At the LDA level, cesium rubidium osmium oxide (CsRbOsO₄) [I4̄, #82] shows an electron effective mass of 2.72 m_0.
According to HSE06+D3(BJ), HfZr2Se3Te3 [Cm] (remark: doubtful: it includes the strain energy of another functional's geometry) has an enthalpy of formation of -1.3 eV per atom.
At the r2SCAN level, Ca3MgIn4 [P4/mmm] shows an enthalpy of formation of -0.5 eV per atom.
According to HSE06, the Co_{Sn} defect in zeta′-Au₅Sn (1/4 substitution) (remark: doubtful) has a substitutional energy of 0.3 eV.
According to rVV10, titanium niobium telluride (Ti₂NbTe₆) [C2/m, #12] has a V/N of 29 Å^3/atom.
At the PET-OMat-S+D3(BJ) (machine-learned potential) level, Co substituting for Ni in Sc2Ni [Fd-3m] (1 in 8) shows a substitutional energy of 0.3 eV.
At the r²SCAN+SOC level, PdGa3Sn [P21/m] shows an electronic density of states near the Fermi level (within about 0.2 eV) of 0.312 states/eV per atom.
According to PBEsol, strontium silver sulfide (SrAg₂S₂) [I4/mmm, #139] (remark: doubtful: it relaxed to a cell whose proportions differ from the given one's by over 8%) has a V/N of 20 Å^3/atom.
At the r2SCAN level, the I_{Se} defect (next to 2 Mn) in cesium gadolinium manganese selenide (CsGdMnSe₃) [Cmcm, #63] (1/18 substitution) (remark: not the ground state) shows a substitutional energy of 1.6 eV.
At the BLYP level, the Ta-Mo-Zn-Ga compound Ta₄Mo₂Zn₃Ga [Amm2, #38] shows an electronic density of states near the Fermi level (within about 0.4 eV) of 0.482 states/eV per atom.
At the r²SCAN+D3(BJ) level, a (001) slab of aragonite CaCO₃ (7.9 Å thick layer) shows an E_vac − E_VBM of 5.2 eV.
At the HISS level, a (110) slab of Rh-Al compound Rh₄Al [I4/m, #87] (16.9 Å thick layer) shows an electronic density of states near the Fermi level (within about 0.2 eV) of 0.495 states/eV per atom.
According to r2SCAN, P substituting for S (site 1 of 3) in BeLa3LuS7 [P63] (1 in 14) has a largest local spin magnetic moment μ_spin of 0.308 Bohr magnetons.
According to r2SCAN, the Ga_{Hg} defect in silver mercury aluminum selenide (AgHg₂AlSe₄) [I4̄2m, #121] (1/8 substitution) has a unit-cell parameter a of 6.097 angstrom, a c of 11.55 angstrom, a mean dopant-site bond length (CN = 4) of 2.467 angstrom and a relative variation of the volume per atom of -0.587 %.
At the HSE06 level, the As_{Sb} defect (8-fold site) in radium strontium cadmium antimonide (RaSrCdSb₂) [Cmc2₁, #36] (1/12 substitution) shows a computed maximum gap around the Fermi energy of 1.001 eV and a computed HOMO-LUMO energy gap ΔEHL of 1.001 eV.
At the WC level, the In_{Zn} defect (6-fold site) in Nb-Zn compound Nb₆Zn₇ [R3̄m, #166] (1/28 substitution) shows an electronic density of states near the Fermi level (within about 0.4 eV) of 0.666 states/eV per atom.